{"compound": "ScTiC2", "space_group": "#166", "system": "-2% [0001] uniaxial strain", "method": "SevenNet-l3i5 (machine-learned potential)", "strain energy [meV/atom]": 4.739, "uniaxial tensile stress (negative in compression) [GPa]": -6.629}
{"compound": "WSe2", "system": "sheet, +6% uniaxial strain in its plane, at right angles to a shortest lattice vector", "method": "GFN1-xTB (tight binding)", "strain energy [meV/atom]": 39.44, "in-plane uniaxial stress (+ tensile, − compressive) [N/m]": 6.010}